Simulation summary

1. tetragonal NiPb3P4 (space group I-42m, no. 121): MACE-MPA-0 (machine-learned potential) volume 26.1 Å³ per atom